Calculated properties

A Cl atom (bonded to In) of intact adsorbed InCl3 on Ru(0001)-(2×2) with 0.25 ML of O in hcp sites (coverage 0.99 × 10¹⁴ cm⁻²) was studied in RPBE ΔSCF on r2SCAN+rVV10 geometries (remark: not checked against measurements; partly dissociated, with a bond stretched by over 18%; at best metastable, as a reacted form is lower), where its chemical shift of the chlorine 2p3/2 binding energy relative to chlorine bonded to indium in InCl3 vapour, corrected by adding the work function of the adsorbate-free surface equals -2.89 eV.

Within PBEsol + transition-state theory with r2SCAN vibrations, interstitial Pt (Pt(i)) in diplatinum silicide (I4/mmm, tetragonal) (remark: the same calculation in r2SCAN missed its lab check on diffusion in compounds) is found to have a log10 of the defect diffusion coefficient along the c axis in cm²/s at 300 °C of -9.7.